ZnInSn [F-43m]
functional: SCAN+rVV10
remark: doubtful: it includes the strain energy of another functional's geometry
ΔHf: 0.05 eV/atom

ordered Bi2S0.5Te2.5 [Cm]
functional: rev-vdW-DF2
ΔHf: -0.25 eV/atom

Mo3Ru5 [P-6m2]
functional: BEEF-vdW
remark: doubtful: it includes the strain energy of another functional's geometry
ΔHf: 0.06 eV/atom

Ga2Al5Sb7 [R3m]
functional: LDA
remark: doubtful: it includes the strain energy of another functional's geometry
ΔHf: -0.15 eV/atom

Na2ThAg2Se4 [C2/m]
functional: vdW-DF2
remark: doubtful: it includes the strain energy of another functional's geometry
ΔHf: -1.05 eV/atom

LaY2Li2Ag [I4mm]
functional: PBEsol
ΔHf: -0.01 eV/atom

ordered WTe1.75S0.25 [Pm]
functional: r2SCAN+D3(BJ)
ΔHf: -0.17 eV/atom

CrZn4Ir4 [Cm]
functional: SevenNet-0 (machine-learned potential)
ΔHf: -0.16 eV/atom

GeSi5 [P2/c]
functional: PBEsol
ΔHf: 0.01 eV/atom

Ti3MoCu2 [P4/mmm]
functional: PET-OMAD-S (machine-learned potential)
ΔHf: -0.10 eV/atom

SrTa4O11 [P6322]
functional: r2SCAN+D3(BJ)-ATM
remark: doubtful: it includes the strain energy of another functional's geometry
ΔHf: -3.24 eV/atom

CuGaSn2O6 [R3]
functional: r2SCAN
ΔHf: -1.58 eV/atom

Ta3Mo5 [Im-3m]
functional: PBEsol
ΔHf: -0.16 eV/atom

LaCu6Si2 [P4/mmm]
functional: PET-OMAD-S (machine-learned potential)
ΔHf: -0.31 eV/atom

HfSeTe [P-3m1], nanosheet, number of layers: 1
functional: rev-vdW-DF2
ΔHf: -1.00 eV/atom

BaLa3TeS3 [Imma]
functional: PBEsol
ΔHf: -1.93 eV/atom